Compound; Symmetry; Method; Remark; Result
lithium hexafluorotitanate (Li2TiF6); P-31m; DFT-PBEsol; -; "elastic stiffness c13 39.97 GPa; elastic stiffness c33 128.7 GPa; elastic stiffness c44 42.75 GPa; Voigt-Reuss-Hill Poisson ratio ν_VRH 0.237"
Ir2CoNi; I4/mmm; DFT-PBEsol; -; "elastic stiffness c13 228.7 GPa; elastic stiffness c33 402.1 GPa; elastic stiffness c44 216.7 GPa; maximum site-projected spin moment 0.713 Bohr magnetons; Voigt-Reuss-Hill Poisson ratio ν_VRH 0.271"
CoMn3; I4/mmm; DFT-PBEsol; doubtful; "elastic stiffness c13 159.7 GPa; elastic stiffness c33 365.5 GPa; elastic stiffness c44 202.6 GPa; maximum site-projected spin moment 1.713 Bohr magnetons; Voigt-Reuss-Hill Poisson ratio ν_VRH 0.225; vL (polycrystal) 6.962 km/s"
Cd3Zn2Te5; I-4m2; DFT-PBEsol; -; "elastic stiffness c13 37.53 GPa; elastic stiffness c33 60.03 GPa; elastic stiffness c44 23.16 GPa; Voigt-Reuss-Hill Poisson ratio ν_VRH 0.330; vL (polycrystal) 3.403 km/s; S-wave velocity of the polycrystalline material 1.716 km/s"
Nb2Mn3Ge; P63/mmc; DFT-PBEsol; -; "elastic stiffness c13 148.3 GPa; elastic stiffness c33 405.9 GPa; elastic stiffness c44 92.89 GPa; maximum site-projected spin moment 1.037 Bohr magnetons; Voigt-Reuss-Hill Poisson ratio ν_VRH 0.315"
LaAgMo2O8; I-4; DFT-PBEsol; -; "elastic stiffness c13 56.93 GPa; elastic stiffness c33 111.4 GPa; elastic stiffness c44 18.14 GPa; Voigt-Reuss-Hill Poisson ratio ν_VRH 0.363"
BaSrTe2; R3m; DFT-PBEsol; -; "elastic stiffness c13 21.13 GPa; elastic stiffness c33 67.57 GPa; elastic stiffness c44 21.87 GPa; Voigt-Reuss-Hill Poisson ratio ν_VRH 0.275; vL (polycrystal) 3.316 km/s; S-wave velocity of the polycrystalline material 1.848 km/s"
NbMo2; I4/mmm; DFT-PBEsol; -; "elastic stiffness c13 155.8 GPa; elastic stiffness c33 426.2 GPa; elastic stiffness c44 87.17 GPa; Voigt-Reuss-Hill Poisson ratio ν_VRH 0.315; vL (polycrystal) 6.282 km/s; S-wave velocity of the polycrystalline material 3.264 km/s"
Cl6NbRb; R-3m; DFT-PBEsol; -; "elastic stiffness c13 6.54 GPa; elastic stiffness c33 27.05 GPa; elastic stiffness c44 5.57 GPa; Voigt-Reuss-Hill Poisson ratio ν_VRH 0.328"
rubidium aluminate (RbAlO2); I-42d; DFT-PBEsol; -; "elastic stiffness c13 56.38 GPa; elastic stiffness c33 86.52 GPa; elastic stiffness c44 25.75 GPa; Voigt-Reuss-Hill Poisson ratio ν_VRH 0.317; vL (polycrystal) 5.382 km/s; S-wave velocity of the polycrystalline material 2.784 km/s"
FePt4Ni3; I4/mmm; DFT-PBEsol; -; "elastic stiffness c13 195.4 GPa; elastic stiffness c33 323.8 GPa; elastic stiffness c44 135.4 GPa; maximum site-projected spin moment 3.109 Bohr magnetons; Voigt-Reuss-Hill Poisson ratio ν_VRH 0.309; vL (polycrystal) 4.940 km/s"
CI2Y2; R-3m; rVV10; -; "elastic stiffness c13 12.56 GPa; elastic stiffness c33 51.26 GPa; elastic stiffness c44 10.33 GPa; Voigt-Reuss-Hill Poisson ratio ν_VRH 0.266"
ScY2Zn; P4mm; DFT-PBEsol; -; "elastic stiffness c13 40.32 GPa; elastic stiffness c33 74.01 GPa; elastic stiffness c44 38.50 GPa; Voigt-Reuss-Hill Poisson ratio ν_VRH 0.261; vL (polycrystal) 4.365 km/s; S-wave velocity of the polycrystalline material 2.484 km/s"
CrMnTiV; P4mm; DFT-PBEsol; -; "elastic stiffness c13 135.5 GPa; elastic stiffness c33 359.2 GPa; elastic stiffness c44 62.49 GPa; Voigt-Reuss-Hill Poisson ratio ν_VRH 0.334; vL (polycrystal) 6.828 km/s; S-wave velocity of the polycrystalline material 3.408 km/s"
Co2CuAl2; I4/mmm; DFT-PBEsol; -; "elastic stiffness c13 142.9 GPa; elastic stiffness c33 177.6 GPa; elastic stiffness c44 130.5 GPa; maximum site-projected spin moment 1.231 Bohr magnetons; Voigt-Reuss-Hill Poisson ratio ν_VRH 0.306; vL (polycrystal) 6.187 km/s"
Al2TiV; I4/mmm; DFT-PBEsol; -; "elastic stiffness c13 106.5 GPa; elastic stiffness c33 190.9 GPa; elastic stiffness c44 129.3 GPa; Voigt-Reuss-Hill Poisson ratio ν_VRH 0.294"
La2RhSe; R-3m; DFT-PBEsol; -; "elastic stiffness c13 56.17 GPa; elastic stiffness c33 117.4 GPa; elastic stiffness c44 34.03 GPa; Voigt-Reuss-Hill Poisson ratio ν_VRH 0.319; vL (polycrystal) 3.978 km/s; S-wave velocity of the polycrystalline material 2.052 km/s"
Hf2InN; R3m; DFT-PBEsol; -; "elastic stiffness c13 103.6 GPa; elastic stiffness c33 254.6 GPa; elastic stiffness c44 94.54 GPa; Voigt-Reuss-Hill Poisson ratio ν_VRH 0.246; vL (polycrystal) 4.783 km/s; S-wave velocity of the polycrystalline material 2.775 km/s"
Mg4ZnSe5; I-4m2; DFT-PBEsol; -; "elastic stiffness c13 44.27 GPa; elastic stiffness c33 66.04 GPa; elastic stiffness c44 23.53 GPa; Voigt-Reuss-Hill Poisson ratio ν_VRH 0.350; vL (polycrystal) 4.492 km/s; S-wave velocity of the polycrystalline material 2.155 km/s"
FePt4Rh5; P4/mmm; DFT-PBEsol; not the ground state; "elastic stiffness c13 208.0 GPa; elastic stiffness c33 393.3 GPa; elastic stiffness c44 150.8 GPa; maximum site-projected spin moment 2.423 Bohr magnetons; Voigt-Reuss-Hill Poisson ratio ν_VRH 0.299; vL (polycrystal) 5.221 km/s"
BaCuSr2; R-3m; DFT-PBEsol; -; "elastic stiffness c13 8.09 GPa; elastic stiffness c33 23.70 GPa; elastic stiffness c44 4.46 GPa; Voigt-Reuss-Hill Poisson ratio ν_VRH 0.337; vL (polycrystal) 2.356 km/s; S-wave velocity of the polycrystalline material 1.167 km/s"
Zn3Al2Se6; R3; DFT-PBEsol; -; "elastic stiffness c13 23.41 GPa; elastic stiffness c33 102.4 GPa; elastic stiffness c44 21.71 GPa; Voigt-Reuss-Hill Poisson ratio ν_VRH 0.270"
Hf4CoAg; P4/mmm; DFT-PBEsol; -; "elastic stiffness c13 103.6 GPa; elastic stiffness c33 178.4 GPa; elastic stiffness c44 70.55 GPa; maximum site-projected spin moment 0.528 Bohr magnetons; Voigt-Reuss-Hill Poisson ratio ν_VRH 0.304; vL (polycrystal) 4.033 km/s"
CaMg5As4; P-3m1; DFT-PBEsol; -; "elastic stiffness c13 28.40 GPa; elastic stiffness c33 90.60 GPa; elastic stiffness c44 32.37 GPa; Voigt-Reuss-Hill Poisson ratio ν_VRH 0.263; vL (polycrystal) 5.234 km/s; S-wave velocity of the polycrystalline material 2.967 km/s"